Computed values

MnC4N6 (P42/mnm), O_N defect (next to 1 C), 1 in 24 by r2SCAN meta-GGA (remark: not the ground state; doubtful: the cell isn't fully relaxed) → M_tot per cell 21 μ_B, largest local spin magnetic moment μ_spin 4.365 μ_B
NaAuS (P63/mmc), neutral S vacancy, 24-atom cell by DFT-LDA (remark: doubtful) → M_tot per cell 0.001 μ_B
Na2Li2RuO4 (C2/m), Pt_Li defect, 1 in 6 by DFT-LDA (remark: not the ground state; doubtful: the moment doesn't fit the electron count, so bands are partly filled on this k-mesh) → M_tot per cell 6.705 μ_B, largest local spin magnetic moment μ_spin 1.434 μ_B
Ruddlesden–Popper Sr3Ti2O7, As_O defect (site 2 of 3), 1 in 14 by r2SCAN meta-GGA → M_tot per cell 1.002 μ_B, largest local spin magnetic moment μ_spin 0.352 μ_B
ScCd3InO6 (R3m), Zn_In defect, 1 in 4 by DFT (PBEsol) (remark: doubtful: the moment doesn't fit the electron count, so bands are partly filled on this k-mesh) → M_tot per cell 0.607 μ_B, largest local spin magnetic moment μ_spin 0.072 μ_B
CsK2InCl6 (R3), Se substituting for Cl (site 1 of 2), 1 in 18 by TASK → M_tot per cell 1 μ_B, largest local spin magnetic moment μ_spin 0.579 μ_B
CsRb2OsO4 (I-4m2), Rh_Os defect, 1 in 4 by HISS → M_tot per cell 5 μ_B, largest local spin magnetic moment μ_spin 1.625 μ_B
In2CrAlO6 (R3), F_O defect (site 2 of 2), 8.33% F by r2SCAN meta-GGA → M_tot per cell 6.952 μ_B, largest local spin magnetic moment μ_spin 3.150 μ_B
SiO2 (C2/c), Cu_Si defect (site 1 of 2), 1 in 12 by TASK → M_tot per cell 2.978 μ_B, largest local spin magnetic moment μ_spin 1.121 μ_B
ScBiFe2O6 (Amm2), V_O× defect (next to 1 Fe), 30-atom cell by DFT-LDA (remark: not the ground state) → M_tot per cell 28 μ_B, largest local spin magnetic moment μ_spin 3.837 μ_B
Hf4Cr2CN5 (P-3m1), Hf_Cr× defect, 48-atom cell by HSE06 hybrid DFT → M_tot per cell 19.99 μ_B, largest local spin magnetic moment μ_spin 2.905 μ_B
3R-CuAlO2, Bi_Cu defect, 1 in 13 by DFT (PBEsol) → M_tot per cell 2 μ_B
CsK2RhO2 (I4/mmm), neutral K vacancy, 30-atom cell by mTASK → M_tot per cell 9 μ_B, largest local spin magnetic moment μ_spin 1.278 μ_B
enargite-type Cu3PSe4, Co_Cu defect (site 2 of 2), 1 in 12 by SOGGA11 → M_tot per cell 2.024 μ_B, largest local spin magnetic moment μ_spin 1.673 μ_B
Bi3O4Br (P4/mmm), Ge_Bi defect (8-fold site), 1 in 12 by DFT (PBEsol) → M_tot per cell 0.925 μ_B, largest local spin magnetic moment μ_spin 0.328 μ_B
RbAgO2 (C2/c), N substituting for O, 1 in 16 by DFT (PBEsol) → M_tot per cell 1 μ_B, largest local spin magnetic moment μ_spin 0.677 μ_B
scheelite-type SrMoO4 (I41/a), Rb substituting for Sr, 1 in 4 by BEEF-vdW → M_tot per cell 0.999 μ_B, largest local spin magnetic moment μ_spin 0.113 μ_B
alpha-Ga2O3, Pt_Ga defect, 1 in 16 by TASK → M_tot per cell 1 μ_B, largest local spin magnetic moment μ_spin 0.653 μ_B
PtS (P42/m), Cr_Pt defect (site 3 of 3), 1 in 16 by DFT (PBEsol) → M_tot per cell 4 μ_B, largest local spin magnetic moment μ_spin 3.248 μ_B
LiF2H (R-3m), O_F defect, 1 in 16 by DFT (PBEsol) → M_tot per cell 1 μ_B
SrPbTi2O6 (P-1), V_Ti× defect (site 1 of 2), 40-atom cell by WC (remark: doubtful: the moment doesn't fit the electron count, so bands are partly filled on this k-mesh) → M_tot per cell 1.003 μ_B, largest local spin magnetic moment μ_spin 0.814 μ_B
InAl3P2As2 (P3m1), neutral As vacancy (next to 3 Al and 1 In), 72-atom cell by r2SCAN meta-GGA (remark: doubtful: the moment doesn't fit the electron count, so bands are partly filled on this k-mesh) → M_tot per cell 0.750 μ_B, largest local spin magnetic moment μ_spin 0.077 μ_B
CsRbNa2Se2 (P4mm), neutral Rb vacancy, 24-atom cell by DFT (PBEsol) (remark: doubtful: the moment doesn't fit the electron count, so bands are partly filled on this k-mesh) → M_tot per cell 0.663 μ_B, largest local spin magnetic moment μ_spin 0.134 μ_B
K2Sb2SeTe3 (P1), Bi_Te defect (site 2 of 3), 1 in 12 by DFT-LDA → M_tot per cell 0.998 μ_B, largest local spin magnetic moment μ_spin 0.387 μ_B
RbCuO2 (C2/c), Ba_Rb defect, 1 in 8 by DFT-LDA (remark: doubtful: the moment doesn't fit the electron count, so bands are partly filled on this k-mesh) → M_tot per cell 0.810 μ_B, largest local spin magnetic moment μ_spin 0.152 μ_B
MgV4O10 (P-1), v_V× defect (4-fold site), 30-atom cell by r2SCAN meta-GGA → M_tot per cell 1 μ_B, largest local spin magnetic moment μ_spin 0.664 μ_B
NaCl-type SnSe, Co_Sn defect, 1 in 16 by r2SCAN+rVV10 (remark: doubtful: the moment doesn't fit the electron count, so bands are partly filled on this k-mesh) → M_tot per cell 2.365 μ_B, largest local spin magnetic moment μ_spin 2.016 μ_B
wolframite-type InVO4 (P2/c), Mn substituting for V, 1 in 4 by DFT (PBEsol) → M_tot per cell 1.998 μ_B, largest local spin magnetic moment μ_spin 1.849 μ_B
L21 Co2FeAl, Si_Al defect, 1 in 8 by r2SCAN meta-GGA → M_tot per cell 41.01 μ_B, largest local spin magnetic moment μ_spin 2.977 μ_B
ZrSn3S6Se2 (P3m1), Sb_Se defect (next to 3 Zr), 1 in 6 by r2SCAN+D3(BJ) (remark: doubtful: the moment doesn't fit the electron count, so bands are partly filled on this k-mesh) → M_tot per cell 0.750 μ_B, largest local spin magnetic moment μ_spin 0.252 μ_B
Ti5Co3 (P4/mmm), W_Ti defect (site 1 of 3), 1 in 20 by r2SCAN meta-GGA (remark: doubtful) → M_tot per cell 10.19 μ_B
Cs2PbSn2Te4 (C2/m), Sn_Te× defect (5-fold site), 27-atom cell by r2SCAN meta-GGA → M_tot per cell 2 μ_B, largest local spin magnetic moment μ_spin 0.525 μ_B